DFT results

LaSc2Pd4Al (R-3m)
functional: r²SCAN
interband ε2 (3 eV): 8.7
interband ε2 (5 eV): 8.6

Mg1 Sn2 Sr1 Zn1 (I$\bar{4}$m2, tetragonal)
functional: r²SCAN
plasma frequency: 2.65 eV
rms Fermi velocity: 5.28 ×10⁵ m/s
resistivity times mean free path: 40.1 ×10⁻¹⁶ Ω m²
lowest plasma frequency: 2.51 eV
highest plasma frequency: 2.71 eV
resistivity times mean free path along best axis: 39.2 ×10⁻¹⁶ Ω m²

Cs(HF)(H2PO4) (Pbca)
functional: r²SCAN
electrons per atom (filled shells, Cs 5p): 6.0
band centre from the valence band top (filled shells, Cs 5p): -5.27 eV
electrons per atom (filled shells, H 1s): 0.3
band centre from the valence band top (filled shells, H 1s): -6.92 eV
electrons per atom (filled shells, P 3p): 1.1
band centre from the valence band top (filled shells, P 3p): -4.87 eV

KTlIrF6 (P-31c)
functional: r²SCAN
mean Bader charge (K): 0.92 e
mean Bader charge (Tl): 0.92 e
mean Bader charge (Ir): 2.15 e
mean Bader charge (F): -0.67 e